Task: estimate the PBEsol result for substitutional nitrogen on the oxygen site (6-fold site) in trigonal Ba3SrNb2O9 (barium strontium niobium oxide) [No. 164] (substituted fraction x = 1/18).
Answer: total spin magnetic moment of the cell 1 Bohr magnetons